## c-BN, Ta in an interstitial position
HSE06 results
remark: a lower state may be missing; not converged with the cell's size; the guest may have taken a host atom's site; this method missed its lab check on levels
zero-phonon energy for hole capture at a centre of charge 0: 3.57 eV
Franck–Condon shift for hole capture at charge 0: 0.83 eV
average phonon energy for hole capture in charge state 0: 78 meV
lower bound on the electron–phonon coupling strength (Huang–Rhys S) for hole capture at defect charge 0: 10.7
classical barrier for nonradiative hole capture in charge state 0: 2.24 eV
photoluminescence peak energy for radiative recombination of a valence-band hole with the defect in charge state 0: 2.73 eV

## tetragonal HfO<sub>2</sub>, Li atom occupying a Hf lattice site
DD-RSH-CAM results
remark: not converged with the cell's size
zero-phonon line (ZPL) for electron capture at q = +2: 5.82 eV
reorganization energy for electron capture by the q = +2 defect: 2.79 eV
photoluminescence peak energy for radiative recombination of a conduction-band electron with the defect in charge state +2: 3.02 eV
photoluminescence linewidth at room temperature for recombination of a conduction-band electron with the defect in charge state +2: 1.14 eV

## AlInP<sub>2</sub> (P-4m2, No. 115), Pt atom occupying an In lattice site
DD-RSH-CAM results
zero-phonon line (ZPL) for electron capture at q = 0: 1.26 eV
reorganization energy for electron capture by the q = 0 defect: 0.20 eV
average phonon energy ⟨ħω⟩ for electron trapping at a defect of charge 0: 37 meV
HR factor S, lower limit (e⁻ capture, charge state 0): 5.3
classical activation energy for non-radiative electron capture by a centre of charge 0: 1.46 eV
photoluminescence peak energy for radiative recombination of a conduction-band electron with the defect in charge state 0: 1.07 eV

## ZrSiO4 (I41/amd), Pt on Si's site
r2SCAN with HSE06 band edges results
zero-phonon line (ZPL) for electron capture at q = 0: 3.30 eV
reorganization energy for electron capture by the q = 0 defect: 1.46 eV
average phonon energy ⟨ħω⟩ for electron trapping at a defect of charge 0: 56 meV
HR factor S, lower limit (e⁻ capture, charge state 0): 26.2
classical activation energy for non-radiative electron capture by a centre of charge 0: 0.58 eV
photoluminescence linewidth at room temperature for recombination of a conduction-band electron with the defect in charge state 0: 0.75 eV

## S<sub>3</sub>SeZn<sub>4</sub> (P-43m, No. 215), Ge atom occupying a S lattice site, chemically ordered alloy
DD-RSH-CAM results
zero-phonon energy for hole capture at a centre of charge -1: 2.34 eV
Franck–Condon shift for hole capture at charge -1: 0.51 eV
average phonon energy for hole capture in charge state -1: 23 meV
lower bound on the electron–phonon coupling strength (Huang–Rhys S) for hole capture at defect charge -1: 21.7
classical barrier for nonradiative hole capture in charge state -1: 1.67 eV
photoluminescence peak energy for radiative recombination of a valence-band hole with the defect in charge state -1: 1.84 eV

## GaAlSb2 (P-4m2), Pt on Al's site, an ordered alloy
DD-RSH-CAM results
remark: may be too deep
zero-phonon line (ZPL) for electron capture at q = 0: 0.69 eV
reorganization energy for electron capture by the q = 0 defect: 0.15 eV
average phonon energy ⟨ħω⟩ for electron trapping at a defect of charge 0: 15 meV
HR factor S, lower limit (e⁻ capture, charge state 0): 10.1
classical activation energy for non-radiative electron capture by a centre of charge 0: 0.50 eV
photoluminescence peak energy for radiative recombination of a conduction-band electron with the defect in charge state 0: 0.54 eV

## Al<sub>4</sub>AsSb<sub>3</sub> (P-43m, No. 215), Au atom occupying an Al lattice site, chemically ordered alloy
DD-RSH-CAM results
zero-phonon energy for hole capture at a centre of charge -2: 0.91 eV
Franck–Condon shift for hole capture at charge -2: 0.12 eV
average phonon energy for hole capture in charge state -2: 27 meV
lower bound on the electron–phonon coupling strength (Huang–Rhys S) for hole capture at defect charge -2: 4.5
classical barrier for nonradiative hole capture in charge state -2: 1.28 eV
photoluminescence peak energy for radiative recombination of a valence-band hole with the defect in charge state -2: 0.79 eV

## Al<sub>3</sub>GaP<sub>4</sub> (P-43m, No. 215), Fe in an interstitial position, chemically ordered alloy
r2SCAN with HSE06 band edges results
remark: a lower state may be missing
zero-phonon energy for hole capture at a centre of charge 0: 1.59 eV
Franck–Condon shift for hole capture at charge 0: 0.37 eV
FWHM at room temperature of the luminescence from hole capture by a centre of charge 0: 0.34 eV

## rhombohedral YOF (R-3m), Cr on Y's site
DD-RSH-CAM results
remark: this method missed its lab check on levels
zero-phonon energy for hole capture at a centre of charge -1: 4.64 eV
Franck–Condon shift for hole capture at charge -1: 2.21 eV
average phonon energy for hole capture in charge state -1: 53 meV
lower bound on the electron–phonon coupling strength (Huang–Rhys S) for hole capture at defect charge -1: 41.6
classical barrier for nonradiative hole capture in charge state -1: 0.67 eV
photoluminescence peak energy for radiative recombination of a valence-band hole with the defect in charge state -1: 2.43 eV

## antimonselite (Sb<sub>2</sub>Se<sub>3</sub>), Cu atom occupying a Sb lattice site, Wyckoff position 4c, coordinated by 5 Se at an average distance of 2.84 Å
r2SCAN+rVV10 with HSE06 band edges results
remark: a charge may not be stable; this method missed its lab check on levels
zero-phonon line (ZPL) for electron capture at q = -1: 0.89 eV
reorganization energy for electron capture by the q = -1 defect: 0.37 eV
average phonon energy ⟨ħω⟩ for electron trapping at a defect of charge -1: 12 meV
HR factor S, lower limit (e⁻ capture, charge state -1): 30.5
classical activation energy for non-radiative electron capture by a centre of charge -1: 0.18 eV
photoluminescence linewidth at room temperature for recombination of a conduction-band electron with the defect in charge state -1: 0.33 eV

## AlAs<sub>4</sub>In<sub>3</sub> (P-43m, No. 215), Pt atom occupying an Al lattice site, chemically ordered alloy
r2SCAN+rVV10 with HSE06 band edges results
remark: a lower state may be missing
zero-phonon line (ZPL) for electron capture at q = +1: 0.63 eV
reorganization energy for electron capture by the q = +1 defect: 0.09 eV
photoluminescence linewidth at room temperature for recombination of a conduction-band electron with the defect in charge state +1: 0.16 eV

## Al<sub>7</sub>BN<sub>8</sub> (Cm, No. 8), Sc atom occupying an Al lattice site, chemically ordered alloy, 4b site, 4 N neighbors, mean bond length 1.90 Å
r2SCAN with HSE06 band edges results
zero-phonon energy for hole capture at a centre of charge -1: 4.52 eV
Franck–Condon shift for hole capture at charge -1: 1.18 eV
average phonon energy for hole capture in charge state -1: 80 meV
lower bound on the electron–phonon coupling strength (Huang–Rhys S) for hole capture at defect charge -1: 14.7
classical barrier for nonradiative hole capture in charge state -1: 2.37 eV
FWHM at room temperature of the luminescence from hole capture by a centre of charge -1: 0.76 eV

## YAl3N4 (Cm), Ba on Y's site, an ordered alloy
HSE06 results
remark: not checked against measurements
zero-phonon line (ZPL) for electron capture at q = 0: 2.36 eV
reorganization energy for electron capture by the q = 0 defect: 0.75 eV
average phonon energy ⟨ħω⟩ for electron trapping at a defect of charge 0: 60 meV
HR factor S, lower limit (e⁻ capture, charge state 0): 12.6
classical activation energy for non-radiative electron capture by a centre of charge 0: 0.86 eV
photoluminescence peak energy for radiative recombination of a conduction-band electron with the defect in charge state 0: 1.61 eV

## hexagonal CdS, Pb atom occupying a Cd lattice site
DD-RSH-CAM results
zero-phonon line (ZPL) for electron capture at q = +1: 1.53 eV
reorganization energy for electron capture by the q = +1 defect: 0.48 eV
average phonon energy ⟨ħω⟩ for electron trapping at a defect of charge +1: 34 meV
HR factor S, lower limit (e⁻ capture, charge state +1): 14.0
classical activation energy for non-radiative electron capture by a centre of charge +1: 0.56 eV
photoluminescence peak energy for radiative recombination of a conduction-band electron with the defect in charge state +1: 1.04 eV

## AlGa<sub>3</sub>P<sub>4</sub> (P-43m, No. 215), Sn atom occupying a P lattice site, chemically ordered alloy
r2SCAN with HSE06 band edges results
remark: this method missed its lab check on levels
zero-phonon line (ZPL) for electron capture at q = 0: 1.50 eV
reorganization energy for electron capture by the q = 0 defect: 0.25 eV
average phonon energy ⟨ħω⟩ for electron trapping at a defect of charge 0: 37 meV
HR factor S, lower limit (e⁻ capture, charge state 0): 6.7
classical activation energy for non-radiative electron capture by a centre of charge 0: 1.59 eV
photoluminescence linewidth at room temperature for recombination of a conduction-band electron with the defect in charge state 0: 0.29 eV

## CN<sub>4</sub>Si<sub>2</sub> (Aea2, No. 41), Fe atom occupying a C lattice site
r2SCAN with HSE06 band edges results
remark: this method missed its lab check on levels
zero-phonon energy for hole capture at a centre of charge -1: 3.24 eV
Franck–Condon shift for hole capture at charge -1: 0.78 eV
average phonon energy for hole capture in charge state -1: 102 meV
lower bound on the electron–phonon coupling strength (Huang–Rhys S) for hole capture at defect charge -1: 7.6
classical barrier for nonradiative hole capture in charge state -1: 1.95 eV
FWHM at room temperature of the luminescence from hole capture by a centre of charge -1: 0.68 eV